## monoclinic Ru₃Ga₄ intermetallic (C2/m), +1% equibiaxial strain in (100), other strain components zero
revPBE results
mean density of states in a window of roughly ±0.2 eV centred on EF: 0.768 states/eV per atom

## MgZn2Se3 (P3m1)
DFT-PBEsol results
bulk modulus B: 58 GPa

## trigonal copper indium aluminum oxide (Cu₂InAlO₄) (P3̄m1), +1.6% equibiaxial strain in (0001), other strain components zero
HSE03 results
computed electronic band gap: 1.75 eV

## cubic bismuth chloride (Pm3̄m), (001)-plane biaxial strain: +1%
DFT-PBEsol results
computed electronic band gap: 1.08 eV